compound, space group, method, result
C14H8Cl2N2O2, P21/c, r²SCAN+SOC, SOC-induced valence-band spin splitting 0.00 meV; linear-in-k valence-band spin-splitting parameter 0.00 eV Å; conduction-band spin splitting 0.00 meV; k-linear conduction-band spin-splitting coefficient 0.00 eV Å
NaLiS, Pnma, r2SCAN meta-GGA, energy separation ΔE to the next valence band 0.00 eV
TlBiSnTe3, P21/m, r²SCAN+rVV10, atomic volume 34.7 Å3/atom
monoclinic Tl6Se2S, #12, r²SCAN+rVV10, hull distance 3 meV/atom; atomisation energy per atom 2.93 eV per atom; calculated density 8.66 g cm⁻³; formation energy E_f calculated with spin–orbit coupling (SOC) -0.353 eV per atom
V7Ir, I4/mmm, r2SCAN meta-GGA, unscreened plasma energy of the conduction electrons 5.15 eV; unscreened plasma energy (minimum over polarisation directions) 4.17 eV; energy of the lowest-lying plasmon 10.90 eV; plasmonic quality factor −ε_1/ε_2 at 633 nm 0.07; fraction of incident sunlight absorbed by an opaque specimen 35 %; fraction of daylight transmitted by a 10-nm-thick film 16 %
orthorhombic Fe2CoNi3, #65, r2SCAN meta-GGA, worst-axis ρ_0λ 10.4 ×10⁻¹⁶ Ω m²; spin polarization of the current 71 %
UPt, Cmcm, r2SCAN meta-GGA, elastic constant C44 43.2 GPa; elastic constant C55 38.1 GPa; elastic constant C66 24.2 GPa
NaTl2PaSe4, P2/m, r²SCAN+rVV10, effective mass of electrons 4.30 m0
monoclinic Na2BaPuBr8, #10, r²SCAN+rVV10, hole effective mass along a direction 14° from [101] 0.55 m0; hole effective mass along a direction 15° from [10−1] 4.8 m0
tetragonal Ti4Ru3Ga, #123, r2SCAN meta-GGA, PDOS(E_F) of titanium 3d orbitals per eV per atom of Ti 0.73; PDOS(E_F) of ruthenium 4d orbitals per eV per atom of Ru 0.18; PDOS(E_F) of gallium 4s orbitals per eV per atom of Ga 0.010; PDOS(E_F) of gallium 4p orbitals per eV per atom of Ga 0.041
rhombohedral Rb2ScV3F12, #166, HSE06 hybrid DFT, computed band gap 0.00 eV
Y5Sb3F, P63/mcm, r2SCAN meta-GGA, shortest Y–F distance 2.78 angstrom; shortest Y–Sb distance 3.05 angstrom; NN Y–Y separation 3.14 angstrom
rhombohedral Ag6NiF12, #148, r²SCAN+U, logarithmic derivative of the magnetic moment with respect to volume 0.11; hydrostatic bulk modulus 68.8 GPa
triclinic Gd5Co2O12, #1, r²SCAN+U, 2p orbital population per O atom (occupied states) 4.8; normalized first moment of the occupied O 2p projected density of states about the VBM -2.19 eV
Sr4NF5, Immm, r2SCAN meta-GGA, ⟨q_Bader⟩(Sr) 1.59 e; ⟨q_Bader⟩(N) -2.00 e; ⟨q_Bader⟩(F) -0.87 e
orthorhombic YSc5Pd6, #65, r2SCAN meta-GGA, λ_dip (reflectance) 420 nm; R at the reflectance dip 21 %